Computed values

At the AM05 level, a (100)-oriented rutile-type ruthenia surface (11.2 Å thick film) shows a DOS within ~0.2 eV of E_F of 0.594 states/eV per atom.